At the r2SCAN+rVV10 level, the reaction Al(SCH3)* + 2 F* → Al vacancy + AlF2(SCH3)(g) at a top Al atom (originally bonded to 6 F) on α-AlF3(01-12), six-coordinated site (simulation cell with a 1.92 nm² cross-section parallel to the surface) (remark: not checked against measurements) shows a desorption energy of the etch product of 5.69 eV.

According to hybrid DFT (HSE06), tantalum at the gallium position in zinc blende gallium arsenide (space group F-43m, No. 216) (charge: +1 e, spin state: S = 1/2, approximate point group: -42m (D2d)) has a net spin on all the As atoms of 0.06 electrons, a net spin on all the Ga atoms of 0.13 electrons and a net spin on all the Ta atoms of 0.81 electrons.

According to DFT (r2SCAN), Si on C's site near the interface of nitrided SiO2 on the polar faces of 4H-SiC (3.1 Å into the 4H-SiC from interface 2, the C face, (000-1), of 4H-SiC against nitrided SiO2, at a site bonded to 4 Si, Fermi level at the VBM of 4H-SiC, against Si and graphite) (remark: one site in one model; includes a wider rearrangement of the stack; not converged with the cell's size; not checked against measurements) has a formation energy (charge +4) of 3.40 eV and a formation energy (charge +3) of 3.35 eV.

According to DFT (r2SCAN), Ir migration by the vacancy mechanism in Ni2Al3 (space group P-3m1) (on Al's site, paired with a vacancy of Al) (remark: this method missed its lab check) has an activation energy of diffusion at a fixed vacancy concentration of 1.18 eV.

At the DFT-PBEsol level, the band of the O-H stretch of hydrogen-bonded OH bonded to two Al (one mode per cell) at the reacting site after the step O-H* + Ru(EtCp)2 → O-Ru(EtCp)* + EtCpH on hydroxylated α-Al2O3(0001) with a bridging OH density of 15.3 nm⁻² (cell covering 1.4 square nanometres) (remark: the product may have lower forms) shows a mean length of the stretching bonds of 0.977 Å.

At the DD-PBE0 on HSE06 geometries level, the hydrogen-arsenic pair (H_i–As_Ge) in rutile germania (charge +1, spin 1/2, about C1 symmetry, nucleus: As with 6 O at 1.80 to 2.21 Å, part of the defect and with the most spin) (remark: this charge is never the stable one) shows a quadrupole coupling eQVzz/h of ⁷⁵As of -49.1 MHz and a net spin on the atom (in its Voronoi cell) of 0.317 electrons.

At the DFT (r2SCAN) level, a Ga atom (bonded to 4 O; 3.94 Å from the defect) at interstitial H (charge +1; as a hydroxyl; nearest metals Ga at 2.4 Å, Ga at 2.5 Å, Ga at 2.7 Å, Ga at 3.0 Å and Ga at 3.5 Å) in amorphous Ga2O3 (remark: not checked against measurements; a learned potential made the glass; includes a lasting rearrangement of the glass; without the cell's charged background, about 0.2 eV higher per unit of positive charge; with the core hole its sign may differ) shows an initial-state Ga 1s binding-energy shift (relative to its element's mean in the defect-free film) of 0.28 eV and an initial-state Ga 1s binding-energy shift (relative to the same atom without the defect) of 0.10 eV.

According to harmonic transition-state theory on RPBE//rev-vdW-DF2, Cl loss from MoOCl4* to form MoOCl3* and Cl* on the Si-terminated (112) facet of tetragonal-phase MoSi2 already carrying 16.9 Si adatoms per nm² (1.24 nm² of surface per periodic cell) (remark: the surface itself rearranges; the layer rearranges into a lower form than its reference; the layer has a lower arrangement that the search missed; the barrier may be too high, as the path starts above the reactants' lowest state; the saddle has no imaginary mode on a rigid slab; counts from the reactant's rearranged layer; the saddle is mainly another motion than the bond's breaking; may be too fast, as any rise to the separated fragments isn't counted) has a log10 of the forward rate constant in s⁻¹ (200 °C) of 13.0, a log10 of the forward rate constant in s⁻¹ (300 °C) of 13.1 and a log10 of the forward rate constant in s⁻¹ (400 °C) of 13.1.

At the PBEsol ΔSCF on r2SCAN+rVV10 geometries level, a C atom (in a molecule with no bond to the surface; bonded to 3 H and N; one of 6 alike) of intact adsorbed ZrCp(NMe2)3 on α-cristobalite SiO2(101) with 4.9 Q³ silanols/nm² (surface concentration Γ = 0.61 nm⁻²) (remark: its lab check passed, but had no case like this; at best metastable, as a reacted form is lower) shows a core-level C 1s binding energy (from the vacuum level of the adsorbate-free surface, calibrated to one measured line) of 290.82 eV.

At the DFT (r2SCAN) level, an O atom (neighbours Ga at 1.83 Å (which has 4 O), Zn at 1.92 Å (4 O), In at 2.12 Å (5 O); 2.49 Å from the defect) at an O vacancy with one H 2.4 Å away (charge -1; as H on metal; the missing O was bonded to 1 In, 1 Ga and 2 Zn; the metals nearest to the vacant site are In at 1.7 Å, In at 1.9 Å, Ga at 2.5 Å, In at 2.5 Å and In at 3.4 Å) in amorphous In-Ga-Zn oxide (In:Ga:Zn = 3:2:1) (remark: such values missed their lab check; a learned potential made the glass; it may ionize in a larger cell; metals trap two of the electrons, and in HSE06 such forms are almost never as stable as charge +1) shows a quadrupole coupling C_Q of ¹⁷O of 3.55 MHz and a field-gradient asymmetry η of 0.72.

According to LAK on r2SCAN geometries, an O atom (bonded to 1 In and 3 Zn; 2.55 Å from the defect) at an O vacancy (charge +2; the missing O was bonded to 1 In and 3 Zn; nearest metals Zn at 2.2 Å, Zn at 2.2 Å, In at 2.6 Å, Zn at 2.6 Å and Zn at 3.5 Å) in amorphous In-Zn oxide (In:Zn = 1:3) (remark: such values missed their lab check; a learned potential made the glass) has a quadrupole coupling C_Q of ¹⁷O of -2.19 MHz.

At the HSE06 at r2SCAN's lattice level, N on O's site next to Si on Hf's site in HfZrO4 (space group Pc) (polar orthorhombic phase, Hf and Zr in alternate (001) planes, charge -1, at a 4-fold site of O, C1 symmetry, local vibrational mode: the 3rd highest of 3) (remark: its lab check passed, but had no case like this) shows a harmonic wavenumber of 862 cm-1.